Computed values

DFT-PBE gives Ca2SbF (space group R-3m, #166) an electron effective mass m* of 0.32 m0.
DFT (LDA) predicts that ScBiAl2O6 (space group I-42m, #121) has an electron effective mass m* of 0.30 m0.
r2SCAN+D3(BJ) gives TaNb2VO10 (space group Pm) (remark: doubtful) an electron effective mass m* of 1.48 m0.
DFT (LDA) gives ordered ZnS0.2Se0.4Te0.4 (space group Imm2, #44) an electron effective mass m* of 0.08 m0.
DFT-r2SCAN gives marcasite-type RuP2 (space group Pnnm, #58) an electron effective mass m* of 0.69 m0.
PBEsol+D3(BJ) predicts that SrCaAsI (space group Pmm2, #25) has an electron effective mass m* of 0.28 m0.
RPBE predicts that PbGeSSe (space group Pmn21, #31) (+1.5% shear, axes [001] and [100]) has an electron effective mass m* of 0.17 m0.
DFT-PBE predicts that CdBeSSe (space group P3m1, #156) has an electron effective mass m* of 0.17 m0.
PBE+D3(BJ) gives GeSi2O6 (space group C222, #21) an electron effective mass m* of 0.55 m0.
AM05 predicts that Ba2YTaF12 (space group C222, #21) (uniaxial [010] strain of -1%) (remark: doubtful) has an electron effective mass m* of 6.87 m0.
SCAN predicts that Ba3HfTi2O9 (space group P4/mmm, #123) (under an applied pressure of 9 GPa) has an electron effective mass m* of 0.65 m0.
DFT-r2SCAN gives ellisite (Tl3AsS3) an electron effective mass m* of 0.43 m0.